Simulation summary

Q: What does MACE-MPA-0 (machine-learned potential) give for Ti₃Pb [No. 194] (remark: without LO-TO splitting)?
A: The ω_max(Γ) is 178 cm-1.

Task: estimate the EAM (force field) result for Pt₈NiPd [No. 83] ((001)-plane biaxial strain: -0.8%) (remark: without LO-TO splitting).
Answer: ω_max(Γ) 191 cm-1

Q: What does MACE-MPA-0 (machine-learned potential) give for Y2Ir2Cu [Immm] (-4.5% uniaxial strain along [010]) (remark: without LO-TO splitting)?
A: The ω_max(Γ) is 196 cm-1.

Task: estimate the SevenNet-0 (machine-learned potential) result for LiAgMoO₄ [No. 82] (remark: without LO-TO splitting).
Answer: ω_max(Γ) 819 cm-1

Q: What does PBEsol give for Al₃NPAs [No. 44] (-0.5% uniaxial deformation along [010]) (remark: without LO-TO splitting)?
A: The ω_max(Γ) is 510 cm-1.

Task: estimate the SevenNet-0 (machine-learned potential) result for PdNi₃Si₄ [No. 38] (remark: without LO-TO splitting).
Answer: ω_max(Γ) 398 cm-1

Task: estimate the PBEsol result for Sn₂Ge₂SSe₃ [No. 160] (+1.5% strain along the [112̄0] axis, no transverse cell relaxation) (remark: doubtful: it relaxed to a cell whose proportions differ from the given one's by over 8%; without LO-TO splitting).
Answer: ω_max(Γ) 215 cm-1

Task: estimate the SevenNet-0+D3(BJ) (machine-learned potential) result for Sc2YAl2N5 [R3m] (remark: without LO-TO splitting).
Answer: ω_max(Γ) 697 cm-1